Simulation summary

LDA predicts that wurtzite Al0.67Sc0.33N with 16.7% Y on the cation sublattice ((0001) film at +3% biaxial strain, one quasi-random Al24Sc16Y8N48 cell) (remark: not checked against measurements) has a lattice constant a of 3.494 Å and a lattice constant c of 4.614 Å.